Computed values

When a surface Si atom (bonded to 3 Si, and to O of the adsorbate; 4.2 Å below the adsorbate-free surface's top heavy atom; one of 4 alike) beside reacted RuO4 (split into O2Ru (on Si) and 2 × O (on Si)) on Si(100)-2×1 surface saturated with H–Si–Si–OH dimers, all oriented the same way within a row (coverage 0.85 per nm²) is calculated with HSE06 ΔSCF on r²SCAN+rVV10 geometries (remark: its lab check passed, but had no case like this; other products may be lower), the core-level Si 2p3/2 binding energy (from the vacuum level of the adsorbate-free surface, calibrated to one measured line) is 104.35 eV and the core-level Si 2p3/2 binding-energy shift (relative to the substrate's own line) is 0.66 eV.
We ran PBEsol ΔSCF on r²SCAN+rVV10 geometries on a surface Si atom (bonded to 3 O, and to C of the adsorbate; 1.2 Å below the adsorbate-free surface's top heavy atom) beside reacted C2H4 (inserted into a surface Si-O bond) on dehydrated amorphous SiO$_2$ with strained, exposed Si sites and 1.4 free OH/nm² (coverage 0.69 per nm²) (remark: its lab check passed, but had no case like this; one small patch, and a learned potential made the glass; the surface is metastable, as it has a lower form; other products may be lower) and found that its core-level Si 2p3/2 binding energy (from the vacuum level of the adsorbate-free surface, calibrated to one measured line) is 108.24 eV and its core-level Si 2p3/2 binding-energy shift (relative to the substrate's own line) is -0.33 eV.